DFT results

Calculations on gallium at the indium position paired with interstitial fluorine in bixbyite diindium trioxide (most stable configuration of each charge state) with DD-r2SCAN (remark: the supercell may bias an open shell's anisotropy; not checked against measurements) yield a lowest principal value of the elastic dipole (positive if it expands the crystal) (charge 0) of -5.2 eV, a middle principal value of the elastic dipole (positive if it expands the crystal) (charge 0) of -0.6 eV and a highest principal value of the elastic dipole (positive if it expands the crystal) (charge 0) of 3.8 eV.

With DD-r2SCAN, we obtain for F on O's site next to P on Si's site in HfSiO4 in I41/amd (in its lowest form at each charge) (remark: not checked against measurements) a lowest principal value of the elastic dipole (positive if it expands the crystal) (charge 0) of 0.4 eV, a middle principal value of the elastic dipole (positive if it expands the crystal) (charge 0) of 2.4 eV and a highest principal value of the elastic dipole (positive if it expands the crystal) (charge 0) of 8.5 eV.

Calculations on iron at the gallium position paired with a nitrogen self-interstitial in wurtzite gallium mononitride in P6$_{3}$mc, No. 186 (most stable configuration of each charge state) with HSE06 (remark: not checked against measurements) yield a lowest principal value of the elastic dipole (positive if it expands the crystal) (charge -1, Fermi level at the valence band top) of 10.2 eV, a middle principal value of the elastic dipole (positive if it expands the crystal) (charge -1, Fermi level at the valence band top) of 12.4 eV and a highest principal value of the elastic dipole (positive if it expands the crystal) (charge -1, Fermi level at the valence band top) of 15.6 eV.

Calculations on bismuth at the aluminum position in rhombohedral perovskite lanthanum aluminium oxide (most stable configuration of each charge state) with DD-r2SCAN (remark: rough, as the host's stress is far from linear; not checked against measurements) yield a lowest principal value of the elastic dipole (positive if it expands the crystal) (charge 0) of 27.1 eV, a middle principal value of the elastic dipole (positive if it expands the crystal) (charge 0) of 46.8 eV and a highest principal value of the elastic dipole (positive if it expands the crystal) (charge 0) of 46.8 eV.

With HSE06, we obtain for copper at the zinc position paired with sodium at the zinc position in wurtzite zinc monoxide (most stable configuration of each charge state) (remark: not checked against measurements) a lowest principal value of the elastic dipole (positive if it expands the crystal) (charge -1, Fermi level at the valence band top) of 2.8 eV, a middle principal value of the elastic dipole (positive if it expands the crystal) (charge -1, Fermi level at the valence band top) of 4.6 eV and a highest principal value of the elastic dipole (positive if it expands the crystal) (charge -1, Fermi level at the valence band top) of 4.9 eV.

With DD-r2SCAN, we obtain for Sc on Mg's site next to Sc on Mg's site in MgO in Fm-3m (in its lowest form at each charge) (remark: the pair may not be bound; not checked against measurements) a lowest principal value of the elastic dipole (positive if it expands the crystal) (charge +2, Fermi level at the valence band top) of 12.0 eV, a middle principal value of the elastic dipole (positive if it expands the crystal) (charge +2, Fermi level at the valence band top) of 12.1 eV and a highest principal value of the elastic dipole (positive if it expands the crystal) (charge +2, Fermi level at the valence band top) of 12.6 eV.

With r2SCAN, we obtain for nitrogen at the oxygen position paired with phosphorus at the germanium position in α-quartz germanium(IV) oxide in P3$_{1}$21, No. 152 (most stable configuration of each charge state) (remark: the pair may not be bound; the supercell may bias an open shell's anisotropy; not checked against measurements) a lowest principal value of the elastic dipole (positive if it expands the crystal) (charge +1, Fermi level at the valence band top) of -3.1 eV, a middle principal value of the elastic dipole (positive if it expands the crystal) (charge +1, Fermi level at the valence band top) of -2.3 eV and a highest principal value of the elastic dipole (positive if it expands the crystal) (charge +1, Fermi level at the valence band top) of -0.9 eV.

With DD-r2SCAN, we obtain for fluorine at the carbon position paired with a silicon-on-carbon antisite defect in 4H-carborundum (most stable configuration of each charge state) (remark: not checked against measurements) a lowest principal value of the elastic dipole (positive if it expands the crystal) (charge +1, Fermi level at the valence band top) of 10.6 eV, a middle principal value of the elastic dipole (positive if it expands the crystal) (charge +1, Fermi level at the valence band top) of 27.4 eV and a highest principal value of the elastic dipole (positive if it expands the crystal) (charge +1, Fermi level at the valence band top) of 43.0 eV.

With r2SCAN, we obtain for substitutional platinum in cubic diamond (carbon) (most stable configuration of each charge state) a lowest principal value of the elastic dipole (positive if it expands the crystal) (charge +1, Fermi level at the valence band top) of 35.7 eV, a middle principal value of the elastic dipole (positive if it expands the crystal) (charge +1, Fermi level at the valence band top) of 35.7 eV and a highest principal value of the elastic dipole (positive if it expands the crystal) (charge +1, Fermi level at the valence band top) of 48.3 eV.

With DD-r2SCAN, we obtain for fluorine at the oxygen position paired with silicon at the yttrium position in cubic yttrium sesquioxide in Ia$\bar{3}$, No. 206 (most stable configuration of each charge state) (remark: the supercell may bias an open shell's anisotropy; not checked against measurements) a lowest principal value of the elastic dipole (positive if it expands the crystal) (charge -1, Fermi level at the valence band top) of -0.8 eV, a middle principal value of the elastic dipole (positive if it expands the crystal) (charge -1, Fermi level at the valence band top) of 6.4 eV and a highest principal value of the elastic dipole (positive if it expands the crystal) (charge -1, Fermi level at the valence band top) of 11.1 eV.

With HSE06, we obtain for hafnium at the lanthanum position paired with nitrogen at the oxygen position in A-type lanthanum sesquioxide (most stable configuration of each charge state) (remark: the supercell may bias an open shell's anisotropy; not checked against measurements) a lowest principal value of the elastic dipole (positive if it expands the crystal) (charge -1, Fermi level at the valence band top) of -4.3 eV, a middle principal value of the elastic dipole (positive if it expands the crystal) (charge -1, Fermi level at the valence band top) of 0.2 eV and a highest principal value of the elastic dipole (positive if it expands the crystal) (charge -1, Fermi level at the valence band top) of 2.6 eV.

Calculations on strontium at the hafnium position paired with an oxygen monovacancy in hafnium(IV) oxide in Pca2$_{1}$, No. 29 (most stable configuration of each charge state) with HSE06 (remark: the supercell may bias an open shell's anisotropy; not checked against measurements) yield a lowest principal value of the elastic dipole (positive if it expands the crystal) (charge -1, Fermi level at the valence band top) of 9.7 eV, a middle principal value of the elastic dipole (positive if it expands the crystal) (charge -1, Fermi level at the valence band top) of 13.5 eV and a highest principal value of the elastic dipole (positive if it expands the crystal) (charge -1, Fermi level at the valence band top) of 16.2 eV.

With HSE06, we obtain for carbon at the oxygen position paired with germanium at the zirconium position in monoclinic zirconium(IV) oxide in P2$_{1}$/c, No. 14 (most stable configuration of each charge state) (remark: not checked against measurements) a lowest principal value of the elastic dipole (positive if it expands the crystal) (charge -2, Fermi level at the valence band top) of -5.3 eV, a middle principal value of the elastic dipole (positive if it expands the crystal) (charge -2, Fermi level at the valence band top) of 5.5 eV and a highest principal value of the elastic dipole (positive if it expands the crystal) (charge -2, Fermi level at the valence band top) of 17.3 eV.

With r2SCAN, we obtain for interstitial cobalt in sinoite (disilicon dinitride oxide) (in the most stable geometry along its diffusion pathway) (remark: a rival form or path lies close; the supercell may bias an open shell's anisotropy; not checked against measurements) a lowest principal value of the elastic dipole (positive if it expands the crystal) (charge 0) of -4.4 eV, a middle principal value of the elastic dipole (positive if it expands the crystal) (charge 0) of -1.8 eV and a highest principal value of the elastic dipole (positive if it expands the crystal) (charge 0) of -0.8 eV.

With r2SCAN, we obtain for beryllium at the aluminum position paired with an arsenic monovacancy in zinc-blende aluminium arsenide (most stable configuration of each charge state) (remark: not checked against measurements) a lowest principal value of the elastic dipole (positive if it expands the crystal) (charge 0) of -13.3 eV, a middle principal value of the elastic dipole (positive if it expands the crystal) (charge 0) of -13.3 eV and a highest principal value of the elastic dipole (positive if it expands the crystal) (charge 0) of -3.4 eV.

With r2SCAN, we obtain for beryllium at the gallium position paired with tin at the gallium position in zinc-blende gallium monoarsenide in F$\bar{4}$3m, No. 216 (most stable configuration of each charge state) a lowest principal value of the elastic dipole (positive if it expands the crystal) (charge 0) of -0.6 eV, a middle principal value of the elastic dipole (positive if it expands the crystal) (charge 0) of -0.6 eV and a highest principal value of the elastic dipole (positive if it expands the crystal) (charge 0) of -0.5 eV.

Calculations on Hf on Al's site next to Zn on Al's site in wurtzite AlN in P63mc (in its lowest form at each charge) with HSE06 (remark: not checked against measurements) yield a lowest principal value of the elastic dipole (positive if it expands the crystal) (charge -1, Fermi level at the valence band top) of 9.0 eV, a middle principal value of the elastic dipole (positive if it expands the crystal) (charge -1, Fermi level at the valence band top) of 22.5 eV and a highest principal value of the elastic dipole (positive if it expands the crystal) (charge -1, Fermi level at the valence band top) of 22.8 eV.

With DD-r2SCAN, we obtain for carbon at the aluminum position paired with yttrium at the aluminum position in sapphire (aluminum(III) oxide) (most stable configuration of each charge state) (remark: not checked against measurements) a lowest principal value of the elastic dipole (positive if it expands the crystal) (charge -1, Fermi level at the valence band top) of 20.9 eV, a middle principal value of the elastic dipole (positive if it expands the crystal) (charge -1, Fermi level at the valence band top) of 24.8 eV and a highest principal value of the elastic dipole (positive if it expands the crystal) (charge -1, Fermi level at the valence band top) of 32.6 eV.

Calculations on F on N's site next to a vacancy of N in rock-salt ZrN in Fm-3m (in the lowest form on its migration path) with PBEsol (remark: not checked against measurements) yield a lowest principal value of the elastic dipole (positive if it expands the crystal) of 5.0 eV, a middle principal value of the elastic dipole (positive if it expands the crystal) of 6.5 eV and a highest principal value of the elastic dipole (positive if it expands the crystal) of 7.3 eV.

Calculations on substitutional zinc paired with interstitial cobalt in elemental silicon-I (most stable configuration of each charge state) with HSE06 (remark: the spin is unsure) yield a lowest principal value of the elastic dipole (positive if it expands the crystal) (charge +1, Fermi level at the valence band top) of 0.6 eV, a middle principal value of the elastic dipole (positive if it expands the crystal) (charge +1, Fermi level at the valence band top) of 0.6 eV and a highest principal value of the elastic dipole (positive if it expands the crystal) (charge +1, Fermi level at the valence band top) of 10.5 eV.

Calculations on interstitial platinum in zircon (ZrSiO$_{4}$) (in the most stable geometry along its diffusion pathway) with HSE06 (remark: a rival form or path lies close; not checked against measurements) yield a lowest principal value of the elastic dipole (positive if it expands the crystal) (charge 0) of 11.9 eV, a middle principal value of the elastic dipole (positive if it expands the crystal) (charge 0) of 16.5 eV and a highest principal value of the elastic dipole (positive if it expands the crystal) (charge 0) of 21.4 eV.

With HSE06, we obtain for magnesium at the hafnium position paired with tantalum at the hafnium position in hafnium zirconate in Pc, No. 7 (ordered alloy, lowest-energy configuration for each charge state) (remark: the supercell may bias an open shell's anisotropy; not checked against measurements) a lowest principal value of the elastic dipole (positive if it expands the crystal) (charge -2, Fermi level at the valence band top) of -3.2 eV, a middle principal value of the elastic dipole (positive if it expands the crystal) (charge -2, Fermi level at the valence band top) of 2.4 eV and a highest principal value of the elastic dipole (positive if it expands the crystal) (charge -2, Fermi level at the valence band top) of 5.1 eV.

Calculations on carbon at the nitrogen position paired with germanium at the silicon position in β-trisilicon tetranitride (most stable configuration of each charge state) with r2SCAN (remark: not checked against measurements) yield a lowest principal value of the elastic dipole (positive if it expands the crystal) (charge +1, Fermi level at the valence band top) of -6.3 eV, a middle principal value of the elastic dipole (positive if it expands the crystal) (charge +1, Fermi level at the valence band top) of 14.3 eV and a highest principal value of the elastic dipole (positive if it expands the crystal) (charge +1, Fermi level at the valence band top) of 15.7 eV.

With HSE06, we obtain for niobium at the gallium position in CuAu-I ordered InGaAs$_{2}$ (ordered alloy, lowest-energy configuration for each charge state) (remark: not checked against measurements) a lowest principal value of the elastic dipole (positive if it expands the crystal) (charge 0) of 2.3 eV, a middle principal value of the elastic dipole (positive if it expands the crystal) (charge 0) of 3.4 eV and a highest principal value of the elastic dipole (positive if it expands the crystal) (charge 0) of 3.4 eV.

With r2SCAN, we obtain for beryllium at the gallium position paired with interstitial hydrogen in β-gallium sesquioxide (most stable configuration of each charge state) (remark: the supercell may bias an open shell's anisotropy; not checked against measurements) a lowest principal value of the elastic dipole (positive if it expands the crystal) (charge +1, Fermi level at the valence band top) of -10.4 eV, a middle principal value of the elastic dipole (positive if it expands the crystal) (charge +1, Fermi level at the valence band top) of -6.4 eV and a highest principal value of the elastic dipole (positive if it expands the crystal) (charge +1, Fermi level at the valence band top) of -1.2 eV.

Calculations on Cd on Sn's site in rutile SnO2 in P42/mnm (in its lowest form at each charge) with HSE06 (remark: not checked against measurements) yield a lowest principal value of the elastic dipole (positive if it expands the crystal) (charge -2, Fermi level at the valence band top) of 10.6 eV, a middle principal value of the elastic dipole (positive if it expands the crystal) (charge -2, Fermi level at the valence band top) of 16.2 eV and a highest principal value of the elastic dipole (positive if it expands the crystal) (charge -2, Fermi level at the valence band top) of 17.4 eV.

Calculations on Co on Ta's site next to a vacancy of Ta in Ta in Im-3m (in the lowest form on its migration path) with PBEsol (remark: this method missed its lab check) yield a lowest principal value of the elastic dipole (positive if it expands the crystal) of -20.9 eV, a middle principal value of the elastic dipole (positive if it expands the crystal) of -20.9 eV and a highest principal value of the elastic dipole (positive if it expands the crystal) of -20.3 eV.

Calculations on the bismuth–vacancy pair (E center) in diamond-cubic germanium (most stable configuration of each charge state) with r2SCAN yield a lowest principal value of the elastic dipole (positive if it expands the crystal) (charge -2, Fermi level at the valence band top) of -4.8 eV, a middle principal value of the elastic dipole (positive if it expands the crystal) (charge -2, Fermi level at the valence band top) of -2.6 eV and a highest principal value of the elastic dipole (positive if it expands the crystal) (charge -2, Fermi level at the valence band top) of 2.6 eV.

With r2SCAN, we obtain for interstitial nitrogen in zinc-blende indium monophosphide (in the most stable geometry along its diffusion pathway) (remark: a rival form or path lies close; this method missed its lab check) a lowest principal value of the elastic dipole (positive if it expands the crystal) (charge +1, Fermi level at the valence band top) of 2.0 eV, a middle principal value of the elastic dipole (positive if it expands the crystal) (charge +1, Fermi level at the valence band top) of 8.0 eV and a highest principal value of the elastic dipole (positive if it expands the crystal) (charge +1, Fermi level at the valence band top) of 9.9 eV.

With HSE06, we obtain for interstitial Pt in wurtzite BeO in P63mc (in the lowest form on its migration path) (remark: a rival form or path lies close; not checked against measurements) a lowest principal value of the elastic dipole (positive if it expands the crystal) (charge 0) of 30.3 eV, a middle principal value of the elastic dipole (positive if it expands the crystal) (charge 0) of 31.5 eV and a highest principal value of the elastic dipole (positive if it expands the crystal) (charge 0) of 47.0 eV.

Calculations on Ga on Si's site next to Mg on Si's site in α-quartz SiO2 in P3221 (in its lowest form at each charge) with r2SCAN (remark: depends on the cell's size; not checked against measurements) yield a lowest principal value of the elastic dipole (positive if it expands the crystal) (charge -1, Fermi level at the valence band top) of -10.2 eV, a middle principal value of the elastic dipole (positive if it expands the crystal) (charge -1, Fermi level at the valence band top) of 11.7 eV and a highest principal value of the elastic dipole (positive if it expands the crystal) (charge -1, Fermi level at the valence band top) of 15.7 eV.